CrGeON (space group Pmc2_1) by r2SCAN => V_zz at the N nucleus -4.52 ×10²¹ V/m², asymmetry parameter of the electric field gradient at N 0.84, N NQCC (absolute value) 2.23 MHz, highest N NQR frequency 2.14 MHz
Pa2SeBr8 (space group C2/m) by r2SCAN+rVV10 => V_zz at the Pa nucleus -18.1 ×10²¹ V/m², asymmetry parameter of the electric field gradient at Pa 0.84, V_zz at the Se nucleus 3.25 ×10²¹ V/m², asymmetry parameter of the electric field gradient at Se 0.75
Li8As2Se (space group Immm) by r2SCAN => V_zz at the As nucleus -3.31 ×10²¹ V/m², asymmetry parameter of the electric field gradient at As 0.56, As NQCC (absolute value) 24.9 MHz, highest As NQR frequency 13.1 MHz, V_zz at the Se nucleus 4.78 ×10²¹ V/m², asymmetry parameter of the electric field gradient at Se 0.85
TlAlF4 (space group C2/c) by r2SCAN => V_zz at the Tl nucleus -4.63 ×10²¹ V/m², asymmetry parameter of the electric field gradient at Tl 0.22, V_zz at the Al nucleus -2.37 ×10²¹ V/m², asymmetry parameter of the electric field gradient at Al 0.06, Al NQCC (absolute value) 8.39 MHz, highest Al NQR frequency 2.52 MHz
Ag2CuO2 (space group Immm) by r2SCAN+U => V_zz at the O nucleus 3.38 ×10²¹ V/m², asymmetry parameter of the electric field gradient at O 0.56, O NQCC (absolute value) 2.09 MHz, highest O NQR frequency 0.595 MHz
SnCu2Se2S (space group Cmc2_1) by r2SCAN => V_zz at the Se nucleus 30.2 ×10²¹ V/m², asymmetry parameter of the electric field gradient at Se 0.05, V_zz at the S nucleus -9.88 ×10²¹ V/m², asymmetry parameter of the electric field gradient at S 0.72, S NQCC (absolute value) 16.6 MHz, highest S NQR frequency 8.98 MHz
Zn2Rh4FeHf (space group P4/mmm) by r2SCAN => V_zz at the Hf nucleus 0.34 ×10²¹ V/m², asymmetry parameter of the electric field gradient at Hf 0.00, Hf NQCC (absolute value) 27.4 MHz, highest Hf NQR frequency 5.87 MHz, V_zz at the Fe nucleus 0.09 ×10²¹ V/m², asymmetry parameter of the electric field gradient at Fe 0.00
C12H9AgN4O3 (space group P-1) by r2SCAN+rVV10 => V_zz at the Ag nucleus -20.9 ×10²¹ V/m², asymmetry parameter of the electric field gradient at Ag 0.12
GaZn2Pt2 (space group P-3m1) by r2SCAN => V_zz at the Zn nucleus -4.60 ×10²¹ V/m², asymmetry parameter of the electric field gradient at Zn 0.00, Zn NQCC (absolute value) 13.6 MHz, highest Zn NQR frequency 4.07 MHz, V_zz at the Ga nucleus 10.8 ×10²¹ V/m², asymmetry parameter of the electric field gradient at Ga 0.00
AlTb3 (space group Pm-3m) by r2SCAN => V_zz at the Al nucleus 0.00 ×10²¹ V/m²
C14H38N4NiO10 (space group P-1) by r2SCAN+rVV10 => V_zz at the Ni nucleus 10.7 ×10²¹ V/m², asymmetry parameter of the electric field gradient at Ni 0.10, Ni NQCC (absolute value) 41.7 MHz, highest Ni NQR frequency 20.9 MHz
Zn9Ca3Si2 (space group Immm) by r2SCAN => V_zz at the Si nucleus 1.92 ×10²¹ V/m², asymmetry parameter of the electric field gradient at Si 0.08